DFT results

Task: estimate the DFT-r2SCAN result for the (112) face of TaCoB (Pnma).
Answer: E$_{surf}$ 3.1 J m⁻²